Calculated properties

Q: What does ωB97M-V/SMD//B3LYP-D4 with 12 explicit outer waters give for the aqueous equilibrium [GeCl3(OH)] + H2O ⇌ [GeCl3(OH)2]⁻ + H⁺ (remark: this method missed its lab check; the method's mean absolute error on like measurements is 1.6 log units; a structure keeps a stray imaginary mode)?
A: The −log Ka at 25 °C is -2.4 and the standard molar Gibbs energy of reaction at 25 °C is -13.6 kJ/mol.